Simulation summary

PBEsol+SOC gives Tb2O3 (P-3m1) a density of states N(E) averaged over approximately EF ± 0.2 eV of 2.618 states/eV per atom, a largest single-site spin moment (m_max) of 5.749 Bohr magnetons and a largest absolute orbital contribution to an atom's magnetic moment of 1.614 Bohr magnetons.
HSE12 gives monoclinic BaCaAl₄O₈ (#6) (under biaxial strain of -0.75% in the (100) plane) a calculated minimum direct band gap of 6.687 eV and a median photon energy of the optical transitions of 14.51 eV.
HSE06+D3(BJ) gives GaBi5 (C2/c) (at 6 GPa) a calculated electronic band gap of 0.0 eV.
WC gives monoclinic ScTi₅N₆ (#12) (remark: doubtful: it includes the strain energy of another functional's geometry) a ΔEf of -2.2 eV/atom.
DFT (LDA) gives monoclinic C₆Cl₂As₂S₄ (#14) (remark: doubtful: it includes the strain energy of another functional's geometry) a ΔEf of 0.2 eV/atom.
r2SCAN+SOC gives Co3Ga (Fm-3m) a density of states N(E) averaged over approximately EF ± 0.2 eV of 0.828 states/eV per atom, a largest single-site spin moment (m_max) of 2.066 Bohr magnetons and a largest absolute orbital contribution to an atom's magnetic moment of 0.098 Bohr magnetons.
MACE-MPA-0 (machine-learned potential) predicts that tetragonal Pb₂IrO₄ (#139) has a lowest zone-center optical phonon frequency (negative if imaginary) of -79.25 1/cm.
DFT-r2SCAN gives hexagonal Zr₃Ti₃GaBi₂ (#189) (under biaxial strain of +2.4% in the (0001) plane) an atomic volume of 21 Å3/atom.
DFT (LDA) gives trigonal SnPt₄S₇Se₃ (#156) a density of states N(E) averaged over approximately EF ± 0.4 eV of 0.116 states/eV per atom.
DFT-r2SCAN predicts that beta-Ga₂Se₃ (#9) (under +1.8% shear between [100] and [010]) has a harmonic average of the effective mass of holes over crystal directions of 0.405 m0, a strain energy per atom of 0.655 meV/atom and a shear component of the stress tensor of 0.459 GPa.
DFT-r2SCAN gives cubic MnIrCoSn (#216) (+2% [110] uniaxial strain) a net magnetization of 1.3 μ_B/atom.
SevenNet-0 (machine-learned potential) predicts that rhombohedral Zr₃CO (#148) has a ΔEf of -1.4 eV/atom.